At the transition-state theory on rev-vdW-DF2//r²SCAN+rVV10 level, the reaction O-[C3H9Si]* + Si(OH)(OtBu)3 → O-Si(OtBu)3* + [C3H9Si]OH (Si(OH)(OtBu)3 = tris(tert-butoxy)(hydroxy)silane) at a full inhibitor layer of (dimethylamino)trimethylsilane (bound by SiMe3(NMe2) + H* → SiC3H9* + C2H7N; 2.8 per nm²) on amorphous SiO2 with 4.1 OH per nm² (1.45 nm² cell, gas at 10 Pa) (remark: not checked against measurements; from a constrained structure, not a true saddle; one patch of a glass that a learned potential made; the slab has a lower form; with estimated vibrations) shows a log k (base 10, k in s⁻¹) for the surface reaction from the adsorbed state at 250 °C of -22.5.

According to transition-state theory on r²SCAN+rVV10, the reaction TiCl4 → TiCl3* + Cl* at a full inhibitor layer of acetic acid (bound by AcOH → C2H3O2* + ½ H2; 7.6 per nm²), less one molecule per cell, on bare Ru(0001) surface (1.57 nm² supercell, gas pressure 10 Pa) (remark: not checked against measurements; an inhibitor lifts off the surface, over an unknown barrier; from a constrained structure, not a true saddle; includes a rearrangement of the surface; the top may be a constrained point on the way into the layer; with estimated vibrations) has a lg(A/s⁻¹) for the forward reaction of the adsorbed reactant, T = 250 °C of 12.1 and a log k (base 10, k in s⁻¹) for the surface reaction from the adsorbed state at 250 °C of 8.4.

At the r²SCAN+rVV10 level, the reaction HfCl4 → HfCl3* + Cl* at a full inhibitor layer of butyl(dimethylamino)dimethylsilane (bound by SiMe2(nBu)(NMe2) + H* → SiC6H15* + C2H7N; 2.5 per nm²), less one molecule per cell, on amorphous HfO₂ film surface with an areal OH density of 6.7/nm² (simulation cell cross-section 1.19 nm²) (remark: an unconfirmed saddle; one patch of a glass that a learned potential made) shows a reacting Hf-O distance at the transition state of 3.20 angstrom, a shorter of the two Cl-Hf distances involved in the reaction at the transition state of 2.62 angstrom and a transition-state Cl-Hf distance of the reacting pairs, longer of the two of 3.91 angstrom.

At the RPBE//r²SCAN+rVV10 level, the reaction 2 PC4H10O3* → PC4H10O2* + PC4H9O3* + HO* at a full inhibitor layer of butylphosphonic acid (bound by BuPO3H2 → PC4H10O3* + ½ H2; 5.6 per nm²) on bare (100) face of TiN (simulation cell cross-section 1.78 nm²) (remark: r2SCAN+rVV10 missed its lab check on layers' densities and losses; other bonds change too; the products may lie far above their lowest places) shows a reaction energy ΔE, products in the adsorbed state of 2.86 eV.

At the optB88-vdW//r²SCAN+rVV10 level, the reaction Ta(NtBu)(NMe2)3 → Ta(NtBu)(NMe2)2* + NMe2* (Ta(NtBu)(NMe2)3 = (tert-butylimido)tris(dimethylamido)tantalum) at a full inhibitor layer of butanethiol (bound by BuSH → C4H9S* + ½ H2; 6.1 per nm²) on bare W(110) surface (simulation cell cross-section 1.48 nm²) (remark: not checked against measurements; from a constrained structure, not a true saddle) shows an apparent barrier (transition state vs. separated reactants) of 8.13 eV, an ETS − EIS, with the adsorbed state as initial state (IS) of 8.94 eV and an ETS(inhibited) − ETS(uninhibited), each at its best site of 11.85 eV.

According to optB88-vdW//r²SCAN+rVV10, the reaction RuO4 → RuO4* (between the inhibitors) at a full inhibitor layer of octylphosphonic acid (bound by OctPO3H2 → PC8H18O3* + ½ H2; 5.4 per nm²), less one molecule per cell, on bare Cu(111) surface (simulation cell cross-section 1.48 nm²) (remark: not checked against measurements; the inhibitors move aside, over an unknown barrier; the reference layer relaxed to a lower form; the top may be a constrained point on the way into the layer) has an apparent barrier (transition state vs. separated reactants) of -0.15 eV and an ETS − EIS, with the adsorbed state as initial state (IS) of 0.43 eV.